crystal  space group  case  theory  relative change in the (0001) interplanar spacing [%]
Cd5Hg2Te7  R3m, rhombohedral  ε_biax = +1.5% in the (0001) plane  r2SCAN  -1.191